Calculated properties

According to r2SCAN+U, K12Fe24O41 (#8) has a density of 4.20 g/cm³ and an energy above competing phases of 50 meV/atom.
At the PBE level, Li4TeI2 (#111) shows a density of 2.44 g/cm³, an energy above competing phases of 176 meV/atom and a cohesive energy of 2.62 eV/atom.
According to r²SCAN, WIr3 (#221) has a density of 21.79 g/cm³, a cohesive energy of 7.63 eV/atom and a states at Fermi level of 0.65 per eV per atom.
According to r²SCAN, alpha-SnSe (Pnma) has a density of 5.57 g/cm³, an energy above competing phases of 28 meV/atom and a cohesive energy of 3.32 eV/atom. In the lab, it shows a density of 6.17 g/cm³ (273 K) and a cohesive energy of 619 kJ/mol (heats of formation).
At the PBE level, BaCuGe (P63/mmc) shows a density of 5.73 g/cm³, a cohesive energy of 3.41 eV/atom and a states at Fermi level of 0.78 per eV per atom.
At the r2SCAN+D4 level, MoSeS (#156) shows a density of 5.89 g/cm³.
According to r²SCAN, Li7Zn6Pb3 (#215) has a density of 6.51 g/cm³, an energy above competing phases of 63 meV/atom, a cohesive energy of 1.97 eV/atom and a states at Fermi level of 0.19 per eV per atom.
According to r²SCAN, Hf3Rh5 (#55) has a density of 13.52 g/cm³, an energy above competing phases of -39 meV/atom, a cohesive energy of 6.73 eV/atom and a states at Fermi level of 0.39 per eV per atom.
At the r2SCAN+rVV10 level, Ca5V2N6 (#12) shows a density of 3.38 g/cm³, an energy above competing phases of 39 meV/atom and a cohesive energy of 5.17 eV/atom.
At the r2SCAN+U level, Cr2VO5 (C2/c) shows a density of 5.04 g/cm³ and an energy above competing phases of 37 meV/atom.
At the PBE level, NdZrB2S (P3m1) shows a density of 6.38 g/cm³, an energy above competing phases of 355 meV/atom and a states at Fermi level of 0.26 per eV per atom.
According to r²SCAN, huntite CaMg3(CO3)4 has a density of 2.89 g/cm³, an energy above competing phases of 5 meV/atom and a cohesive energy of 5.85 eV/atom. Experiment gives it a density of 2.873 g/cm³ (huntite, 299 K, X-ray cell volume).
According to PBE, CsBi2CuS4 (Cmc21) has a density of 5.58 g/cm³, an energy above competing phases of 23 meV/atom and a cohesive energy of 3.25 eV/atom.
According to r²SCAN, SrMo6S8 (#148) has a density of 5.25 g/cm³, an energy above competing phases of -40 meV/atom, a cohesive energy of 5.00 eV/atom and a states at Fermi level of 0.36 per eV per atom.
According to r2SCAN+rVV10, TiAsSe (#12) has a density of 6.32 g/cm³, an energy above competing phases of 22 meV/atom, a cohesive energy of 4.56 eV/atom and a states at Fermi level of 0.04 per eV per atom.
According to r2SCAN+rVV10, V2MoO8 (#1) has a density of 3.31 g/cm³, an energy above competing phases of 63 meV/atom and a cohesive energy of 5.80 eV/atom.